First-principles data

r2SCAN run on LiPbF₃ in #38 finished: volume per atom = 12.2 Å3/atom
PBE run on Ir in contact with BaZrO₃ having BO₂ termination, a strain of −1% and a near-surface region containing Ge finished: dead-layer equivalent oxide thickness = 0.465 Å of SiO₂, work of separation = 2.43 J/m²